Simulation summary

Q: What does LDA give for neutral phosphorus on the manganese site (P_Mn) (site 2 of 2) in Mn₂PAs [Pmn2₁, No. 31] (32-atom cell, chemical potentials of the pure elements) (remark: doubtful: it includes the strain energy of another functional's geometry)?
A: The formation energy is 2.41 eV.

Task: estimate the PET-OMat-S (machine-learned potential) result for the (1 1 0) surface plane of ScAgZn₂ [F4̄3m, No. 216] (d_slab = 6.8 Å).
Answer: surface energy 1.04 J/m2

Task: estimate the PET-OMat-S (machine-learned potential) result for a neutral C-on-Si antisite (site 2 of 2) in NbSi4C5 [I-4m2] (50-atom cell, from the pure elements).
Answer: formation energy 3.30 eV

Q: What does MACE-MPA-0 (machine-learned potential) give for the (112̄0) surface plane of WC-type HfS (d_slab = 11.7 Å)?
A: The surface energy is 1.24 J/m2.

Q: What does HSE06 give for the (1 0 0) surface plane of NaBTiO₄ [I4̄, No. 82] (d_slab = 4.9 Å)?
A: The calculated band gap is 5.70 eV.

Q: What does rev-vdW-DF2 give for the (1 1 0) surface plane of VIr₂Zn [P4/mmm, No. 123] (d_slab = 9.9 Å)?
A: The work function is 5.22 eV.

Task: estimate the TPSS result for the neutral chromium vacancy (V_Cr) in Na₂CrO₄ [I4̄2m, No. 121] (28-atom simulation cell).
Answer: net spin moment of the cell 6 μB and largest spin moment on one atom 1.225 μB

Task: estimate the PBEsol result for a neutral native manganese interstitial (Mnᵢ) in CaMnOS [Cmc2₁, No. 36] (32-atom simulation cell) (remark: not the ground state).
Answer: net spin moment of the cell 41 μB and largest spin moment on one atom 3.858 μB

Task: estimate the LDA result for neutral argon in an interstitial position (Arᵢ) in CsAlC₂O₆ [R3̄, No. 148] (40-atom cell, chemical potentials of the pure elements) (remark: doubtful: it includes the strain energy of another functional's geometry).
Answer: formation energy 0.94 eV

Task: estimate the HSE06 result for Sr₂PdTeO₆ [C2/m, No. 12].
Answer: formation energy -1.83 eV/atom

Task: estimate the r2SCAN result for the (001) surface of Ca5Pd2 [C2/c] (7.6 Å film).
Answer: mean distance to the nearest neighbour 2.867 Å, distance between the film's outermost nuclei 6.285 Å and shortest distance between two atoms 2.753 Å

Task: estimate the HSE06 result for Hg at the Sc position (site 1 of 4) in monoclinic Sc4HfTiO10 [Cm] (1 in 12).
Answer: lattice constant a 10.26 Å, lattice constant b 3.906 Å, lattice constant c 10.43 Å, mean distance from the doped site to its 6 nearest neighbours 2.269 Å and change in volume per atom 1.291 %